rutile-type CaBr2, (001)-oriented surface, d_slab = 11.0 Å by DFT (PBE) -> calculated electronic band gap 4.20 eV
SnSiO4 in C2221, neutral H interstitial, 24-atom cell by PW91 -> calculated maximum bandgap in the neighbourhood of the Fermi energy 2.381 eV, calculated HOMO-LUMO gap 0.000 eV
Nb2TiVO8 in Cm by SevenNet-l3i5 (machine-learned potential) -> average volume per atom 13.5 A^3/atom
rhombohedral Pb2SnTiO6 in #160, neutral Pb vacancy (V_Pb) (site 2 of 2), 30 atoms/cell by DFT (PBEsol) -> mean outward relaxation of the nearest neighbours around the defect 0.161 Å, largest displacement magnitude among host-lattice atoms 0.200 Å
monoclinic TcO2, (010)-oriented surface, d_slab = 4.8 Å by r2SCAN meta-GGA -> D(E) averaged from about 0.2 eV below to about 0.2 eV above EF 0.462 states/eV per atom
Fe2Ni3 in C2/m by EAM (force field) -> shear modulus (VRH average) 80.18 GPa, polycrystalline Young's modulus (Hill) 208.8 GPa, Hill-averaged Poisson ratio 0.302, polycrystalline P-wave velocity 5.602 km/s, isotropic aggregate VS 2.984 km/s, Debye temperature from elastic constants 451.6 K
orthorhombic MoSeTe in #31, two-dimensional (2D) nanosheet, 1L nanosheet by rVV10 -> energy of cleavage 0.39 J/m²
Sn3GeO4, two-dimensional (2D) nanosheet by r2SCAN meta-GGA (remark: doubtful: it relaxed to a cell whose proportions differ from the given one's by over 8%) -> effective mass of electrons 0.65 m₀